DFT results

Task: estimate the r2SCAN+rVV10 result for ErInO3 (P6_3cm, No. 185).
Answer: density ρ 8.08 g/cm3 and E_hull (compound itself excluded from the hull) 14 meV/atom

Q: What does DFT-r2SCAN give for ScGa7N8 (Cm, No. 8)?
A: The density ρ is 5.70 g/cm3, the E_hull (compound itself excluded from the hull) is 71 meV/atom and the cohesive energy (E_coh) is 4.66 eV/atom.